| crystal | symmetry | system | method | remark | result |
|---|---|---|---|---|---|
| Ag₃Sr₂BaO₆ | C2/m, no. 12 | - | HSE06 | - | volume 15.5 Å³ per atom |
| RuMn₄Hf₅ | P4/mmm, no. 123 | (110)-oriented surface, 8.9 Å thin film | r2SCAN | - | magnetic moment per atom 1.00 μB per atom |
| Ga₂V₂Nb | C2/m, no. 12 | neutral gallium vacancy, 30-atom host supercell | PBEsol | - | DOS within ~0.4 eV of EF 0.777 states/eV per atom |
| Cd₃MgSTe₃ | R3m, no. 160 | (112̄0)-oriented surface, 4.5 Å thin film | HSE06 | - | computed energy band gap 3.05 eV |
| NiCoZr₄ | I422, no. 97 | (100)-oriented surface, 12.7 Å thin film | PBEsol | - | DOS within ~0.2 eV of EF 1.247 states/eV per atom |
| galena (PbS) | Fm-3m | Ta substituting for Pb, 1 in 16 | PBEsol | doubtful: the moment doesn't fit the electron count, so bands are partly filled on this k-mesh | net magnetic moment of the simulation cell (spin only) 0.627 μB; largest atomic spin magnetic moment 0.226 μB |
| PtRhFe₄ | F4̄3m, no. 216 | neutral iron-on-rhodium antisite defect, 24-atom host supercell | SOGGA11 | - | DOS within ~0.4 eV of EF 1.233 states/eV per atom; spin polarization near EF 13.21 %; net magnetic moment of the simulation cell (spin only) 40.81 μB; largest atomic spin magnetic moment 2.906 μB |
| In₄IrSc₅ | P4/mmm, no. 123 | (110)-oriented surface, 6.7 Å thin film | PBEsol | doubtful | DOS within ~0.2 eV of EF 1.023 states/eV per atom |
| Zr₂Hf₂Y₃LaO₁₄ | C2/m, no. 12 | - | r2SCAN | - | theoretical density 6.615 g/cc; avg. NN distance rNN 2.125 Å; unit-cell edge length a 12.91 Å; cell length b 7.457 Å; c-axis lattice parameter 7.463 Å; ∠(a, c) of the conventional cell 125.2 degrees |
| Ni₅Fe | P4/mmm, no. 123 | (110)-oriented surface, 5.2 Å thin film | r2SCAN+rVV10 | - | DOS within ~0.2 eV of EF 1.121 states/eV per atom; spin polarization near EF -74.13 %; largest atomic spin magnetic moment 3.307 μB |
| Ga₂In₂ScN₅ | Cm, no. 8 | - | HSE06 | doubtful | harmonic mean of the directional hole effective masses 0.577 mₑ |
| GaZn₂Sc₃ | P4/mmm, no. 123 | (110)-oriented surface, 7.0 Å thin film | r2SCAN+SOC | - | surface formation energy 1.40 J/m2 |